DFT results

compound  case  theory  remark  result
isolated system of one neutral hafnium atom and one neutral platinum atom  lowest unrestricted SCF solution located  scalar-relativistic ωB97M-V  unlike r2SCAN's  net unpaired electron count at an internuclear distance of 0.45 Å 0.00; net unpaired electron count at an internuclear distance of 1.4 Å 0.00
isolated system of one neutral lutetium atom and one neutral thallium atom  lowest unrestricted SCF solution located  scalar-relativistic r²SCAN  -  net unpaired electron count at an internuclear distance of 0.45 Å 2; net unpaired electron count at an internuclear distance of 0.5 Å 2; net unpaired electron count at an internuclear distance of 0.6 Å 2; net unpaired electron count at an internuclear distance of 0.7 Å 0.00; net unpaired electron count at an internuclear distance of 0.8 Å 2; net unpaired electron count at an internuclear distance of 0.9 Å 2
isolated system of one neutral hafnium atom and one neutral rhenium atom  lowest unrestricted SCF solution located  scalar-relativistic LDA  unlike r2SCAN's  net unpaired electron count at an internuclear distance of 0.45 Å 3; net unpaired electron count at an internuclear distance of 0.5 Å 3
isolated system of one neutral magnesium atom and one neutral aluminum atom  lowest unrestricted SCF solution located  scalar-relativistic r²SCAN  -  net unpaired electron count at an internuclear distance of 0.35 Å 1; net unpaired electron count at an internuclear distance of 0.4 Å 1; net unpaired electron count at an internuclear distance of 0.45 Å 1; net unpaired electron count at an internuclear distance of 0.5 Å 1; net unpaired electron count at an internuclear distance of 0.6 Å 1; net unpaired electron count at an internuclear distance of 0.7 Å 3
isolated system of one neutral germanium atom and one neutral barium atom  lowest unrestricted SCF solution located  scalar-relativistic r²SCAN  spin-contaminated, so the true ground state's may differ  net unpaired electron count at an internuclear distance of 0.45 Å 0.00
isolated system of one neutral magnesium atom and one neutral cobalt atom  lowest unrestricted SCF solution located  scalar-relativistic Hartree-Fock  unlike r2SCAN's  net unpaired electron count at an internuclear distance of 1.1 Å 3; net unpaired electron count at an internuclear distance of 1.2 Å 3; net unpaired electron count at an internuclear distance of 1.3 Å 3; net unpaired electron count at an internuclear distance of 1.4 Å 3; net unpaired electron count at an internuclear distance of 1.5 Å 3; net unpaired electron count at an internuclear distance of 1.6 Å 3
isolated system of one neutral fluorine atom and one neutral titanium atom  lowest unrestricted SCF solution located  scalar-relativistic PBE0  unlike r2SCAN's  net unpaired electron count at an internuclear distance of 1.4 Å 1
isolated system of one neutral iridium atom and one neutral lead atom  lowest unrestricted SCF solution located  scalar-relativistic MP2  unlike r2SCAN's  net unpaired electron count at an internuclear distance of 0.45 Å 3
isolated system of one neutral hydrogen atom and one neutral vanadium atom  lowest unrestricted SCF solution located  scalar-relativistic Hartree-Fock  unlike r2SCAN's  net unpaired electron count at an internuclear distance of 0.45 Å 2; net unpaired electron count at an internuclear distance of 0.5 Å 2; net unpaired electron count at an internuclear distance of 0.6 Å 2; net unpaired electron count at an internuclear distance of 0.7 Å 2
an isolated pair of neutral He and Fe atoms  lowest electronic state found, spin-unrestricted  scalar-relativistic ωB97M-V  unlike r2SCAN's  net unpaired electron count at an internuclear distance of 0.7 Å 2; net unpaired electron count at an internuclear distance of 1.3 Å 2
isolated system of one neutral aluminum atom and one neutral antimony atom  lowest unrestricted SCF solution located  scalar-relativistic r²SCAN  -  net unpaired electron count at an internuclear distance of 0.2 Å 0.00; net unpaired electron count at an internuclear distance of 0.25 Å 0.00; net unpaired electron count at an internuclear distance of 0.3 Å 2; net unpaired electron count at an internuclear distance of 0.35 Å 2; net unpaired electron count at an internuclear distance of 0.45 Å 2; net unpaired electron count at an internuclear distance of 0.5 Å 2
system of two uncharged Xe atoms in free space  lowest unrestricted SCF solution located  scalar-relativistic MP2  unlike r2SCAN's  net unpaired electron count at an internuclear distance of 0.9 Å 0.00; net unpaired electron count at an internuclear distance of 1.5 Å 0.00; net unpaired electron count at an internuclear distance of 1.6 Å 0.00
isolated system of one neutral arsenic atom and one neutral indium atom  lowest unrestricted SCF solution located  scalar-relativistic r²SCAN  -  net unpaired electron count at an internuclear distance of 0.9 Å 0.00; net unpaired electron count at an internuclear distance of 1 Å 0.00; net unpaired electron count at an internuclear distance of 1.1 Å 0.00; net unpaired electron count at an internuclear distance of 1.2 Å 0.00; net unpaired electron count at an internuclear distance of 1.3 Å 0.00; net unpaired electron count at an internuclear distance of 1.4 Å 0.00
an isolated pair of neutral Be and Kr atoms  lowest electronic state found, spin-unrestricted  scalar-relativistic MP2  unlike r2SCAN's  net unpaired electron count at an internuclear distance of 0.1 Å 0.00; net unpaired electron count at an internuclear distance of 0.4 Å 0.00; net unpaired electron count at an internuclear distance of 0.45 Å 0.00; net unpaired electron count at an internuclear distance of 0.5 Å 0.00; net unpaired electron count at an internuclear distance of 0.6 Å 0.00
isolated system of one neutral technetium atom and one neutral ruthenium atom  lowest unrestricted SCF solution located  scalar-relativistic CCSD(T)  unlike r2SCAN's  net unpaired electron count at an internuclear distance of 0.45 Å 3; net unpaired electron count at an internuclear distance of 0.7 Å 3
an isolated pair of neutral Cu and Lu atoms  lowest electronic state found, spin-unrestricted  scalar-relativistic PBE0  unlike r2SCAN's  net unpaired electron count at an internuclear distance of 1.8 Å 0.00
isolated system of one neutral argon atom and one neutral cadmium atom  lowest unrestricted SCF solution located  scalar-relativistic r²SCAN  -  net unpaired electron count at an internuclear distance of 0.25 Å 0.00; net unpaired electron count at an internuclear distance of 0.3 Å 0.00; net unpaired electron count at an internuclear distance of 0.35 Å 2; net unpaired electron count at an internuclear distance of 0.5 Å 2; net unpaired electron count at an internuclear distance of 0.6 Å 2; net unpaired electron count at an internuclear distance of 0.7 Å 0.00
isolated system of one neutral silicon atom and one neutral molybdenum atom  lowest unrestricted SCF solution located  scalar-relativistic MP2  unlike r2SCAN's  net unpaired electron count at an internuclear distance of 1.6 Å 2; net unpaired electron count at an internuclear distance of 1.8 Å 2; net unpaired electron count at an internuclear distance of 2 Å 0.00
isolated system of one neutral ruthenium atom and one neutral iridium atom  lowest unrestricted SCF solution located  scalar-relativistic Hartree-Fock  unlike r2SCAN's  net unpaired electron count at an internuclear distance of 0.9 Å 5; net unpaired electron count at an internuclear distance of 1.8 Å 5
isolated system of one neutral boron atom and one neutral xenon atom  lowest unrestricted SCF solution located  scalar-relativistic r²SCAN  -  net unpaired electron count at an internuclear distance of 0.15 Å 3; net unpaired electron count at an internuclear distance of 0.2 Å 1; net unpaired electron count at an internuclear distance of 0.25 Å 1; net unpaired electron count at an internuclear distance of 0.3 Å 1; net unpaired electron count at an internuclear distance of 0.35 Å 3; net unpaired electron count at an internuclear distance of 0.4 Å 3
isolated system of one neutral carbon atom and one neutral aluminum atom  lowest unrestricted SCF solution located  scalar-relativistic PBE0  unlike r2SCAN's  net unpaired electron count at an internuclear distance of 1.5 Å 3
isolated system of one neutral silicon atom and one neutral cobalt atom  lowest unrestricted SCF solution located  scalar-relativistic MP2  unlike r2SCAN's  net unpaired electron count at an internuclear distance of 0.45 Å 1
isolated system of one neutral copper atom and one neutral lead atom  lowest unrestricted SCF solution located  scalar-relativistic MP2  unlike r2SCAN's  net unpaired electron count at an internuclear distance of 1.6 Å 3
isolated system of one neutral yttrium atom and one neutral tellurium atom  lowest unrestricted SCF solution located  scalar-relativistic r²SCAN  -  net unpaired electron count at an internuclear distance of 1.4 Å 3; net unpaired electron count at an internuclear distance of 1.6 Å 3; net unpaired electron count at an internuclear distance of 1.8 Å 1; net unpaired electron count at an internuclear distance of 2 Å 1; net unpaired electron count at an internuclear distance of 2.2 Å 1; net unpaired electron count at an internuclear distance of 2.4 Å 1